Formula; Space group; Functional; Result; experimental value
La₂FeAlO₆; R3̄, no. 148; r2SCAN+U shifted to the HSE06 gap; "n⊥c (λ = 589 nm) 2.18; index of refraction for c-polarized light (589 nm) 2.14"; -
Na₂Cu₂TeO₆; C2/m, no. 12; r2SCAN shifted to the HSE06 gap; "index of refraction for c-polarized light (589 nm) 1.72; refractive index at 589 nm normal to the bc plane 1.85; refractive index at 589 nm for light polarized along b 2.06"; -
CsBiZn₂Br₈; R3̄, no. 148; r2SCAN shifted to the HSE06 gap+SOC; "n⊥c (λ = 589 nm) 2.19; index of refraction for c-polarized light (589 nm) 2.21"; -
Al4TiO8; C2/m; r2SCAN shifted to the HSE06 gap; "index of refraction at 589 nm along a principal axis tilted 12° from a 1.79; refractive index at 589 nm for light polarized along b 1.87; refractive index (589 nm, 46° from c) 1.90"; -
K₂MgUS₄; P2/m, no. 10; r2SCAN+rVV10 shifted to the HSE06 gap; "refractive index (589 nm, 35° from c) 2.08; index of refraction at 589 nm along a principal axis tilted 17° from a 2.22; refractive index at 589 nm for light polarized along b 2.40"; -
Cs₅AsP₄Se₁₂; P4₂/m, no. 84; r2SCAN+rVV10 shifted to the HSE06 gap; "n⊥c (λ = 589 nm) 2.60; index of refraction for c-polarized light (589 nm) 2.51"; -
MnUCl₆; P3̄1c, no. 163; r2SCAN+U+rVV10 shifted to the HSE06 gap; "n⊥c (λ = 589 nm) 1.83; index of refraction for c-polarized light (589 nm) 1.77"; -
CsBeScTe₃; Cmcm, no. 63; r2SCAN+rVV10 shifted to the HSE06 gap; "index of refraction along a at a wavelength of 589 nm 3.11; refractive index at 589 nm for light polarized along b 2.67; index of refraction for c-polarized light (589 nm) 3.16"; -
CuClF₄; P2/c, no. 13; r2SCAN+rVV10 shifted to the HSE06 gap; "refractive index (589 nm, 29° from c) 0.24; refractive index at 589 nm for light polarized along b 0.19; index of refraction at 589 nm along a principal axis tilted 49° from a 2.10"; -
alpha-strontium metasilicate; C2/c, no. 15; r2SCAN shifted to the HSE06 gap; "index of refraction at 589 nm along a principal axis tilted 3° from a 1.61; refractive index at 589 nm for light polarized along b 1.61; principal refractive index at 589 nm (axis nearly normal to the ab plane) 1.64"; refractive index 1.599 (at 589 nm, in the basal plane)
LiAg₂RhBr₆; R3, no. 146; r2SCAN+rVV10 shifted to the HSE06 gap; "n⊥c (λ = 589 nm) 2.59; index of refraction for c-polarized light (589 nm) 2.52"; -
RbHoS2; R-3m; r2SCAN+rVV10 shifted to the HSE06 gap; "n⊥c (λ = 589 nm) 2.27; index of refraction for c-polarized light (589 nm) 2.17"; -
Na₂Ba₄W₂O₁₁; Amm2, no. 38; r2SCAN shifted to the HSE06 gap; "index of refraction along a at a wavelength of 589 nm 2.04; refractive index at 589 nm for light polarized along b 1.99; index of refraction for c-polarized light (589 nm) 1.98"; -
KEuPS4; Pnma; r2SCAN+rVV10 shifted to the HSE06 gap; "index of refraction along a at a wavelength of 589 nm 2.15; refractive index at 589 nm for light polarized along b 2.27; index of refraction for c-polarized light (589 nm) 2.24"; -
C₅H₆N₆; P2/c, no. 13; r2SCAN+rVV10 shifted to the HSE06 gap; "refractive index at 589 nm for light polarized along b 1.62; 589 nm index of refraction with vibration direction approximately normal to (100) 1.76; refractive index (589 nm, 9° from c) 1.77"; -
Ti₂WO₆; C2/m, no. 12; r2SCAN+U shifted to the HSE06 gap; "refractive index (589 nm, 4° from c) 2.23; 589 nm index of refraction with vibration direction approximately normal to (100) 2.34; refractive index at 589 nm for light polarized along b 2.56"; -
KSr2GaO4; Cmcm; r2SCAN shifted to the HSE06 gap; "index of refraction along a at a wavelength of 589 nm 1.80; refractive index at 589 nm for light polarized along b 1.78; index of refraction for c-polarized light (589 nm) 1.77"; -
NaDyNiWO₆; P2₁, no. 4; r2SCAN+U shifted to the HSE06 gap; "principal refractive index at 589 nm (axis nearly normal to the ab plane) 2.14; index of refraction at 589 nm along a principal axis tilted 6° from a 2.18; refractive index at 589 nm for light polarized along b 2.20"; -
C₂₂H₁₈O₈Zn; C2, no. 5; r2SCAN+rVV10 shifted to the HSE06 gap; "index of refraction for c-polarized light (589 nm) 1.81; refractive index at 589 nm normal to the bc plane 1.95; refractive index at 589 nm for light polarized along b 2.01"; -
(NH₄)₂MnCl₄·2H₂O; I4̄2m, no. 121; r2SCAN+U+rVV10 shifted to the HSE06 gap; "n⊥c (λ = 589 nm) 1.70; index of refraction for c-polarized light (589 nm) 1.66"; (NH4)2MnCl4(H2O)2 (phase not stated): refractive index 1.644 (at 589 nm, in the basal plane), refractive index 1.607 (at 589 nm, along c)
strontium niobium oxynitride (SrNbO₂N); P4₂/mcm, no. 132; r2SCAN shifted to the HSE06 gap; "n⊥c (λ = 589 nm) 3.65; index of refraction for c-polarized light (589 nm) 2.35"; -
Nd₆PuO₁₂; R3̄, no. 148; r2SCAN shifted to the HSE06 gap; "n⊥c (λ = 589 nm) 2.10; index of refraction for c-polarized light (589 nm) 2.05"; -
calcium ferrate(IV) (CaFeO₃); P1̄, no. 2; r2SCAN+U shifted to the HSE06 gap; "n(589 nm) at 30° from the b axis 2.19; refractive index (589 nm, 24° from c) 2.27; index of refraction at 589 nm along a principal axis tilted 30° from a 2.71"; -
C₉H₁₉BN₄O₅; Cc, no. 9; r2SCAN+rVV10 shifted to the HSE06 gap; "589 nm index of refraction with vibration direction approximately normal to (100) 1.60; refractive index at 589 nm for light polarized along b 1.61; refractive index (589 nm, 5° from c) 1.66"; -
KTl₂Sn₂Br₇; Imm2, no. 44; r2SCAN+rVV10 shifted to the HSE06 gap; "index of refraction along a at a wavelength of 589 nm 2.97; refractive index at 589 nm for light polarized along b 2.41; index of refraction for c-polarized light (589 nm) 2.35"; -
Ba₂GeSe₄; P2₁/m, no. 11; r2SCAN+rVV10 shifted to the HSE06 gap; "589 nm index of refraction with vibration direction approximately normal to (100) 2.50; refractive index (589 nm, 3° from c) 2.56; refractive index at 589 nm for light polarized along b 2.59"; -
NaBS₂O₈; P2/c, no. 13; r2SCAN shifted to the HSE06 gap; "refractive index (589 nm, 5° from c) 1.52; refractive index at 589 nm for light polarized along b 1.53; 589 nm index of refraction with vibration direction approximately normal to (100) 1.56"; -
RbPuGeS₄; P1̄, no. 2; r2SCAN+rVV10 shifted to the HSE06 gap; "refractive index (589 nm, 28° from c) 2.11; n(589 nm) at 17° from the b axis 2.20; index of refraction at 589 nm along a principal axis tilted 5° from a 2.25"; -
RbBiBr₄; C2/c, no. 15; r2SCAN+rVV10 shifted to the HSE06 gap; "refractive index (589 nm, 31° from c) 2.04; index of refraction at 589 nm along a principal axis tilted 49° from a 2.08; refractive index at 589 nm for light polarized along b 2.09"; -
cerium tetrabromide (CeBr₄); P2/c, no. 13; r2SCAN+rVV10 shifted to the HSE06 gap; "index of refraction at 589 nm along a principal axis tilted 24° from a 2.27; refractive index at 589 nm for light polarized along b 2.55; refractive index (589 nm, 45° from c) 2.59"; -
SrLaScO₄; Cmc2₁, no. 36; r2SCAN shifted to the HSE06 gap; "index of refraction along a at a wavelength of 589 nm 1.98; refractive index at 589 nm for light polarized along b 2.03; index of refraction for c-polarized light (589 nm) 2.02"; -
TaO(AsO4); P4/n; r2SCAN shifted to the HSE06 gap; "n⊥c (λ = 589 nm) 1.94; index of refraction for c-polarized light (589 nm) 2.05"; -